crystal & symmetry & system & functional & remark & result & observed \\
\hline
C49 Si2Zr & - & ε_[100] = +2.25%, uniaxial & TPSS & - & calculated Eg 0.00 eV & unstrained Si2Zr (Cmcm): band gap 0 eV (metallic, no gap) \\
LaFe2Zn2C & P4/mmm & - & PBEsol & - & min. optical phonon freq. at Γ (imag. as negative) 128.7 cm-1 & - \\
FeTa7 & Im-3m & - & HSE06 & - & density of states within about 0.2 eV of the Fermi energy 0.903 states/eV per atom & - \\
GaGe2Ni8 & Immm & - & PBEsol & without LO-TO splitting & highest optical phonon frequency at Γ 299 cm-1 & - \\